{"formula": "La₂Co₂Si₂C", "sg": "C2/m", "xc": "r²SCAN", "minimum Co–C interatomic distance [Å]": 1.78, "minimum Co–Si interatomic distance [Å]": 2.28, "minimum La–C interatomic distance [Å]": 2.74}